Compound & Space group & Method & Energy of mixing from PtAl2 and NiAl2 in the Fm-3m structure [meV/atom] \\
\hline
NiPtAl4 & P4/mmm & RPA@r²SCAN & 11.84 \\